Computed values

Li2Mg2BiAs (space group P-4m2, tetragonal)
functional: DFT (LDA)
remark: doubtful: it includes the strain energy of another functional's geometry
LiMgAs–LiMgBi mixing energy (F-43m endmembers as reference): 29.12 meV/atom